Calculated properties

We ran HSE on a (001) surface slab of InCl (thickness t ≈ 9 Å) and found that its electron affinity is 3.11 eV.
When the (0001) surface of Ag$_{3}$Cd (P6$_{3}$/mmc, no. 194) (7.2 Å thick) is calculated with RPBE, the work function is 4.21 eV.
We ran r²SCAN on indium incorporated on the calcium sublattice in CaMnF$_{4}$ (I4/mcm, no. 140) (sublattice concentration 1/4) (remark: doubtful: it includes the strain energy of another functional's geometry) and found that its substitution energy is 6.40 eV.
When neutral interstitial nitrogen in Au$_{5}$Sb (R32, no. 155) (Au-rich environment, 24 atoms per supercell) is calculated with PET-OMat-S (machine-learned potential), the formation energy is 2.89 eV.